DFT results

Formula & Space group & System & Theory & Remark & Surface energy per unit area [J m-2] \\
\hline
IrGa2 & P-62m & (10-10) surface, 18.4 Å film & PBEsol & - & 1.5 \\
TiCuGeSi & P4/nmm & (101) surface, 10.0 Å film & LDA & doubtful: it includes the strain energy of another functional's geometry & 2.2 \\
CaIrB & C2/m & (110) surface, 10.9 Å film & LDA & doubtful: it includes the strain energy of another functional's geometry & 1.5 \\
Cu$_{4}$Ni & I4/mmm & (101) surface, d$_{slab}$ = 9.9 Å & PBEsol & - & 2.1 \\
PdMn$_{2}$Hf$_{3}$ & P4/mmm & (110) surface, d$_{slab}$ = 9.0 Å & PBEsol & - & 2.3 \\
Al$_{5}$NiCo$_{2}$ & I4mm & (100) surface, d$_{slab}$ = 9.9 Å & SevenNet-0 (machine-learned potential) & - & 1.1 \\
Cu$_{9}$Ag & Cmmm & (100) surface, d$_{slab}$ = 3.6 Å & r2SCAN+SOC & doubtful: it includes the strain energy of another functional's geometry & 1.6 \\
SrCu & R-3m & (11-20) surface, 4.3 Å film & HSE06 & doubtful: it includes the strain energy of another functional's geometry & 0.6 \\